DFT results

According to PBEsol at r2SCAN's lattice, Li on the Ga site (Li_Ga) in β-gallia (space group C2/m, #12) (q = -2, 6-coordinate Ga site, point group Cs) has a mean distance from Li to 3 O neighbours (for the defect's Li) of 2.007 Å.